crystal & space group & functional & electron occupation of the 3d subshell per copper atom & VBM-referenced center of mass of the occupied Cu 3d partial DOS [eV] & electron occupation of the 2p subshell per fluorine atom & VBM-referenced center of mass of the occupied F 2p partial DOS [eV] \\
\hline
Na$_2$CuF$_4$ & #14 & r²SCAN+U & 9.1 & -2.69 & 5.8 & -2.69 \\